DFT results

| compound | space group | case | theory | remark | result |
|---|---|---|---|---|---|
| ScInGaN3 | Cc | Cd substituting for Sc, 1 in 6 | r2SCAN | - | net spin moment of the cell 1 μB; largest spin moment on one atom 0.222 μB |
| ZrSHBr | - | neutral S antisite on the Br site in a sheet, periodic cell with 48 atoms | optB86b-vdW | doubtful | work function 6.80 eV |